According to r2SCAN+rVV10, Fm-3m Ni(111) on R-3m Bi2Te3(0001) (remark: this method failed a lab check: work of separation) has an interface separation energy of 1.43 J m⁻².
At the r2SCAN+rVV10 level, a film of cubic ScAl$_3$(111) on trigonal La$_2$O$_3$(0001) (remark: this method failed a lab check: work of separation) shows an interface separation energy of 1.06 J m⁻².
At the r2SCAN+rVV10 level, a film of monoclinic Ta$_2$Se$_3$(10$\bar{1}$) on cubic CsHgF$_3$(100) (remark: this method failed a lab check: work of separation) shows an interface separation energy of 1.04 J m⁻².
According to r2SCAN+rVV10, Pm-3m LuMg(100) on P63/mmc Hf(10-10) has an interface separation energy of 2.84 J m⁻², a smallest cross-interface atomic separation of 2.91 angstrom and a work function difference (LuMg minus Hf) of -0.77 eV.
At the r2SCAN+rVV10 level, R-3m Sb2Te3(0001) on Pbca ZnSb(001) shows an interface separation energy of 0.25 J m⁻², a smallest cross-interface atomic separation of 2.83 angstrom and an interfacial dipole of 0.02 eV.
According to r2SCAN+rVV10, Ga(010) deposited on Mo-terminated tungsten carbide-structured MoC(0001) has a work of interfacial separation per unit area of 3.13 J m⁻², a Young's contact angle of 0 degrees and an interfacial separation of 2.09 angstrom.
According to r2SCAN+rVV10, a film of fluorite CaF$_2$(110) on tetragonal BaSrTi$_2$O$_6$(100) [perovskite (110)] has an interface separation energy of 1.16 J m⁻², a smallest cross-interface atomic separation of 2.09 angstrom and an interfacial dipole of -1.87 eV.
At the r2SCAN+rVV10 level, a film of orthorhombic SrSn(111) on monoclinic ZrSe$_3$(001) (remark: this method failed a lab check: work of separation) shows an interface separation energy of 1.00 J m⁻².
At the r2SCAN+rVV10 level, a film of tetragonal ZrO$_2$(100) on monoclinic Bi$_2$Se$_3$O$_{10}$(100) shows an interface separation energy of 1.00 J m⁻², a smallest cross-interface atomic separation of 1.74 angstrom and an interfacial dipole of -1.59 eV.
At the r2SCAN+rVV10 level, a film of rhombohedral Ni$_3$Se$_2$(10$\bar{1}$1) on cubic NdB$_6$(111) shows an interface separation energy of 1.24 J m⁻², a smallest cross-interface atomic separation of 2.04 angstrom and a work function difference (Ni$_3$Se$_2$ minus NdB$_6$) of 0.48 eV.
At the r2SCAN+rVV10 level, a film of MAX-phase V$_2$GaC(0001) on tetragonal Pd$_4$Se(100) shows an interface separation energy of 4.95 J m⁻², a smallest cross-interface atomic separation of 2.56 angstrom and a work function difference (V$_2$GaC minus Pd$_4$Se) of -0.05 eV.
According to r2SCAN+rVV10, a film of rhombohedral NaHoS$_2$(10$\bar{1}$4) on tetragonal AlInP$_2$(001) [zincblende (100)] has an interface separation energy of 0.93 J m⁻², a smallest cross-interface atomic separation of 2.71 angstrom and an interfacial dipole of -0.85 eV.
At the r2SCAN+rVV10 level, P63/m Sr3GaN3(0001) on F-43m GaP(111)B shows an interface separation energy of 1.41 J m⁻², a smallest cross-interface atomic separation of 1.87 angstrom and an interfacial dipole of -1.70 eV.
According to r2SCAN+rVV10, a film of orthorhombic SrV$_2$O$_6$(001) on orthorhombic BaTiO$_3$(010) has an interface separation energy of 0.76 J m⁻², a smallest cross-interface atomic separation of 2.02 angstrom and an interfacial dipole of 0.41 eV.
At the r2SCAN+rVV10 level, P63mc ZnO(10-10) on 6H SiC(0001)B shows an interface separation energy of 3.60 J m⁻², a smallest cross-interface atomic separation of 1.66 angstrom and an interfacial dipole of -0.79 eV.
According to r2SCAN+rVV10, a film of cubic TiRu(100) on β′-NbRu(101) has an interface separation energy of 5.10 J m⁻², a smallest cross-interface atomic separation of 2.63 angstrom and a work function difference (TiRu minus NbRu) of -0.57 eV.